Simulation summary

| crystal | space group | case | theory | remark | E_vac − E_CBM [eV] | lab value |
|---|---|---|---|---|---|---|
| CuAsSe2 | Pna21 | (100) surface, 11.4 Å film | DFT-r2SCAN | doubtful: the cell's symmetry or starting geometry may have kept it from a lower structure | 4.50 | - |
| InK₃Br₄(100) surface | #139 | 13.1 Å thick film | DFT-PBEsol | - | 1.80 | - |
| In₂S₃ | #8 | two-dimensional structure, number of layers: 3 | HSE06+D3 | doubtful | 4.76 | - |
| SnSr₂(001) surface | #62 | 15.0 Å thick film | r²SCAN+D3(BJ) | - | 2.24 | - |
| SnGe₅(010) surface | #11 | film thickness: 4.1 Å, termination: H | vdW-DF-cx | - | 3.01 | - |
| GaAlN2 | - | (010) film, about 8 Å thick, with In for the outermost Ga | HSEsol | - | 1.89 | - |
| AuCsF₆(11-20) surface | #166 | 16.1 Å thick film | DFT-PBEsol | - | 6.43 | - |
| Cd₄S₃Se(010) surface | #12 | 7.7 Å thick film | DFT (LDA) | - | 5.23 | - |
| alpha-V₂O₅(100) surface | #59 | 8.8 Å thick film | DFT (LDA) | - | 5.99 | V2O5 (Pmmn): electron affinity 6.46 eV |
| InGa3Se4 | - | neutral In vacancy in a sheet, 32-atom cell | DFT-HSE06 | doubtful | 5.92 | - |
| HfZrS2Se2 | Pm | sheet, 1 layer | HSE06+D3(BJ) | doubtful | 4.88 | - |
| KBiO2 | C2/c | (100) surface, 12.8 Å film | DFT-HSE06 | - | 2.73 | - |
| Sb₂SSeTe | - | neutral V_S (site 1 of 2) in a sheet, 20-site supercell | DFT-HSE06 | - | 4.24 | - |
| NaClF₂(10-10) surface | #166 | 5.4 Å thick film | DFT-PBEsol | - | 4.39 | - |
| ZnCd₃S₃Te(010) surface | #8 | 6.2 Å thick film | DFT-PBEsol | - | 3.88 | - |
| Zn₂AgBO₄(100) surface | #121 | 11.8 Å thick film | DFT-HSE06 | - | 5.22 | - |